First-principles data

| compound | symmetry | functional | result |
|---|---|---|---|
| trigonal HfZr3Ge2C2 | P3m1 | DFT-r2SCAN | interband ε2 (0.5 eV) 37; interband ε2 (0.75 eV) 22; interband ε2 (1 eV) 19; interband ε2 (1.25 eV) 18; interband ε2 (1.5 eV) 19; interband ε2 (2 eV) 20 |
| monoclinic Cu4Al | P2_1/m | DFT-r2SCAN | resistivity times mean free path along worst axis 11.8 ×10⁻¹⁶ Ω m² |
| monoclinic Y4RuIn2 | C2/m | DFT-r2SCAN | absorption of a small sphere in water (400 to 700 nm) 19 μm²/μm³; absorption of a small sphere in water (700 to 1350 nm) 6.1 μm²/μm³ |
| tetragonal BaAg6Sn2 | P4/mmm | DFT-r2SCAN | wavelength (dip in reflectance) 710 nm; reflectance (dip in reflectance) 54 % |
| Cu2HgI5 | P1 | r²SCAN+U+rVV10 | states at the Fermi level 0.26 per eV per atom |
| orthorhombic BaCa2MgTe4 | Cmcm | r²SCAN+rVV10 | nearest neighbours (Mg–Te) 2.72 Å; nearest neighbours (Ca–Te) 3.12 Å; nearest neighbours (Ba–Te) 3.49 Å |
| orthorhombic ZrNbCo | Fmmm | DFT-r2SCAN | states at the Fermi level 0.93 per eV per atom |
| hexagonal Hf2AsN | P6_3/mmc | DFT-r2SCAN | formation energy -1.42 eV/atom |